We ran OFR2 on Ca2TiGeO6 (Fm-3m) and found that its energy of formation is -2.79 eV per atom. When BaAuZn2Sn (I4mm) is calculated with SevenNet-l3i5 (machine-learned potential), the energy of formation is -0.47 eV per atom.